{"formula": "Ta2O5", "sg": "Cmmm", "xc": "PBE", "energy relative to the I4/mmm structure [meV/atom]": -107.3}